According to HSE, the (010) surface of P<sub>4</sub>N<sub>6</sub>O [Pnnm] (6.9 Å film) has a surface energy per unit area of 1.15 J m⁻². At the RS-DDH level, the neutral point defect P<sub>Ga</sub> (site 4 of 5) in Ga<sub>5</sub>AlNP<sub>5</sub> [Pm] (24-atom cell) (remark: doubtful: the step to a band edge, which was taken from another method's bands, may not hold here) shows a calculated energy of the lowest unoccupied state relative to the highest occupied state of 0.422 eV.